First-principles data

| formula | symmetry | case | method | remark | result |
|---|---|---|---|---|---|
| low-cristobalite SiO₂(101) (single-silanol coverage: 4.9 nm⁻²) | - | band of the antisymmetric C-H stretch of CH3 bonded to C (4 modes per cell) at the reacting site after the step O-H* + SiMe3(NEt2) → O-SiMe2(NEt2)* + CH4, 1.6 nm² cell | DFT-PBEsol | the product may have lower forms | mean length of the stretching bonds 1.103 Å |
| diffusion of the interstitial C along the coincidence interface of tetragonal MoSi2(110) with Si-terminated 3C-SiC(111) | - | matched at 4:9 surface cells, rotated by 0.1°, SiC strained by -2% and -2.3% | RPBE | the same calculation in r2SCAN missed its lab check; an idealized interface | segregation energy from the same defect in bulk MoSi2 (negative if bound) -4.14 eV |
| rutile GeO₂ (P42/mnm) doped with F on 3.12% of the O sites (2.2×10²¹ cm⁻³) | - | periodic array of neutral dopants, at the undoped r2SCAN lattice, no spin-orbit coupling | LAK on r2SCAN geometries | not checked against measurements | dopant scattering potential for electrons (rms matrix element times cell volume, between states 0.90 Å⁻¹ apart and 1.89 eV from the band edge) 35 eV Å³ |
| decomposition of surface-bound RhCl(CO)₂ to surface-bound Rh(CO)₂ and Cl on Rh(211) already carrying 5.6 Cl adatoms per nm² | - | 1.07 nm² cell | harmonic transition-state theory on RPBE//rev-vdW-DF2 | any barrier to entering the layer is left out; no saddle, and the path may rise further; may be too fast, as any rise to the separated fragments isn't counted | log10 of the reaction probability per collision from the gas (300 °C, if the layer doesn't block it) -0.5 |
| periclase (MgO) | - | Pd_Mg defect, neutral, 2 unpaired electrons | PBEsol (partly with r2SCAN force constants) + T-matrix and Boltzmann transport | the same calculation in r2SCAN missed its lab check; leaves out scattering by the defect's spin or reorientation | threshold defect concentration (lowering the lattice thermal conductivity at 300 K by 10%) 2.7e+19 cm⁻³; threshold defect concentration (lowering the lattice thermal conductivity at 300 K by 50%) 4.6e+20 cm⁻³ |
| wurtzite GaN | P6₃mc | Mo_Ga defect, charge +2, spin 1/2, about Cs symmetry, nucleus: Mo with 4 N at 1.90 to 1.93 Å, part of the defect and with the most spin | PBEsol on HSE06 geometries | not checked against measurements | quadrupole coupling eQVzz/h of ⁹⁵Mo -5.69 MHz |
| the aqueous cleavage of the Hf-N bond of Hf(NH2)3-NHHf(NH2)3 (a cluster model of a nitrogen-rich nitride of Hf) by H2O2 (keeping its O-O bond) | - | 3 further explicit waters, etchant at 1 mol/L, a path on which the metal first binds the new group | ωB97M-V/SMD//B3LYP-D4 | this method missed its lab check; rough, as its top isn't a saddle; the metal has fewer neighbors than in many solids, so may react far more easily than its film; the metal may hold too few waters; ωB97M-V's barriers on metals are below measured ones; forms with a further bridge, which can be much lower, were left out | gas-phase electronic part of the Gibbs energy barrier at 25 °C 83.2 kJ/mol; continuum solvation part of the Gibbs energy barrier at 25 °C -29.7 kJ/mol; zero-point part of the Gibbs energy barrier at 25 °C 1.0 kJ/mol; thermal enthalpy part of the Gibbs energy barrier at 25 °C -0.3 kJ/mol; entropic (-TΔS) part of the Gibbs energy barrier at 25 °C -1.7 kJ/mol |
| a-GaZnO (Ga:Zn = 5:1) | - | O atom (of a hydroxyl; neighbours Ga at 1.93 Å (which has 5 O), Ga at 2.11 Å (4 O); H at 0.968 Å; 0.97 Å from the defect) at interstitial H (charge -1; as a hydroxyl; nearest metals Ga at 2.4 Å, Ga at 2.6 Å, Zn at 2.7 Å, Ga at 3.0 Å and Ga at 3.2 Å) | HSE06 ΔSCF on r2SCAN geometries | a learned potential made the glass; metals trap two of the electrons; includes a lasting rearrangement of the glass; without the cell's charged background, about 0.2 eV higher per unit of positive charge | core-level O 1s binding-energy shift (relative to its element's mean in the defect-free film) 0.61 eV |